DFT results

monoclinic Ni1 S1 Tl1 (P21/c, #14) / r2SCAN+rVV10 / field gradient Vzz (Tl): -24.7 ×10²¹ V/m² / field gradient's asymmetry (Tl): 0.46 / field gradient Vzz (Ni): -1.80 ×10²¹ V/m² / field gradient's asymmetry (Ni): 0.68 / quadrupole coupling size (Ni): 7.06 MHz / highest NQR line (Ni): 3.79 MHz
monoclinic C12H16OSi (P21, #4) / r2SCAN+rVV10 / field gradient Vzz (Si): 1.82 ×10²¹ V/m² / field gradient's asymmetry (Si): 0.53 / field gradient Vzz (O): -17.3 ×10²¹ V/m² / field gradient's asymmetry (O): 0.33 / quadrupole coupling size (O): 10.7 MHz / highest NQR line (O): 3.15 MHz
orthorhombic Ga2 Pd3 Sr3 (Cmcm, #63) / DFT (r2SCAN) / field gradient Vzz (Ga): 2.75 ×10²¹ V/m² / field gradient's asymmetry (Ga): 0.83 / quadrupole coupling size (Ga): 11.4 MHz / highest NQR line (Ga): 6.29 MHz
triclinic C12H14N2O6P2Zn (P-1, #2) / r2SCAN+rVV10 / field gradient Vzz (Zn): -2.37 ×10²¹ V/m² / field gradient's asymmetry (Zn): 0.99 / quadrupole coupling size (Zn): 6.98 MHz / highest NQR line (Zn): 1.85 MHz
monoclinic Ba1 Ca2 Cl8 Pb1 (P2/m, #10) / r2SCAN+rVV10 / field gradient Vzz (Ba): 3.96 ×10²¹ V/m² / field gradient's asymmetry (Ba): 0.25 / quadrupole coupling size (Ba): 22.6 MHz / highest NQR line (Ba): 11.4 MHz / field gradient Vzz (Ca): 1.66 ×10²¹ V/m² / field gradient's asymmetry (Ca): 0.03
monoclinic Na1 Pa1 S4 Tl2 (P2/m, #10) / r2SCAN+rVV10 / field gradient Vzz (Na): -0.33 ×10²¹ V/m² / field gradient's asymmetry (Na): 0.84 / quadrupole coupling size (Na): 0.835 MHz / highest NQR line (Na): 0.464 MHz / field gradient Vzz (Pa): 25.8 ×10²¹ V/m² / field gradient's asymmetry (Pa): 0.76
tetragonal Ge3 La2 Pd4 Zn1 (P-4m2, #115) / DFT (r2SCAN) / field gradient Vzz (La): -2.98 ×10²¹ V/m² / field gradient's asymmetry (La): 0.18 / quadrupole coupling size (La): 14.8 MHz / highest NQR line (La): 3.17 MHz / field gradient Vzz (Zn): 3.27 ×10²¹ V/m² / field gradient's asymmetry (Zn): 0.00
monoclinic C9H21AuBr5P (Cc, #9) / r2SCAN+rVV10 / field gradient Vzz (P): 4.11 ×10²¹ V/m² / field gradient's asymmetry (P): 0.08